Mo4IrCoSi2 in P-4m2 | DFT-LDA | calculated bandgap energy: 0.0 eV
CaVAsO6 in P312, No. 149 | MGGAC | electron band mass: 1.18 m₀